Calculated properties

compound  symmetry  theory  result
Nb3VO8  #21  DFT-LDA  average distance between V and its 6 nearest neighbours 1.980 Å
TiTaV2O8  P2/m  DFT (PBEsol)  average distance between V and its 6 nearest neighbours 1.958 Å; average distance between Ta and its 6 nearest neighbours 1.982 Å
NbV3O8  #21  DFT-LDA  average distance between V and its 6 nearest neighbours 1.919 Å
Zr2VC3  #71  DFT (PBEsol)  average distance between V and its 6 nearest neighbours 2.200 Å
TaVO5  #10  DFT (PBEsol)  average distance between V and its 6 nearest neighbours 1.917 Å
monoclinic BiVO4  #15  DFT (PBE)  average distance between V and its 6 nearest neighbours 1.903 Å
TaNb2VO8  #2  DFT (PBE)  average distance between V and its 6 nearest neighbours 2.065 Å